{"compound": "BaAg₂SiSe₄", "space_group": "I-42m", "experimental value": "density = 5.631 g/cm³ (tetragonal, calculated from X-ray cell)", "method": "HSEsol", "calculated least direct gap [eV]": 1.76, "density [g/cm³]": 5.70, "energy above competing phases [meV/atom]": -22}
{"compound": "NaLi₂P", "space_group": "Fm-3m", "method": "r2SCAN+rVV10", "density [g/cm³]": 1.88, "energy above competing phases [meV/atom]": 21, "cohesive energy [eV/atom]": 2.64}
{"compound": "Rb₃Cu₂Ge₂Cl₁₃", "space_group": "Cm", "method": "r2SCAN+rVV10", "calculated band gap [eV]": 0.1}
{"compound": "Sr₃FeN₃", "space_group": "P6₃/m", "method": "r2SCAN", "volume [Å³ per atom]": 19}
{"compound": "CsLuSe₂", "space_group": "P6₃/mmc", "method": "PBE", "volume [Å³ per atom]": 32}
{"compound": "BaAl₂Ge₂(001) slab", "space_group": "I4/mmm", "system": "another cut", "method": "PBE", "surface energy [J/m²]": 0.8}
{"compound": "boron oxyfluoride", "space_group": "P3m1", "method": "r2SCAN+D4", "density [g/cm³]": 3.16}
{"compound": "BiMn4O3(SeO3)3", "space_group": "P1", "method": "r2SCAN", "formation energy [eV per atom]": -1.4}